Cu (Fm-3m, #225), periodically ordered alloy containing 1 Mn_Cu per 16 Cu lattice sites, charge-neutral Cu15Mn supercell (Im-3m) by r2SCAN → average lattice parameter a referred to the host unit cell 3.597 Å, atomic magnetic moment of manganese 3.84 μB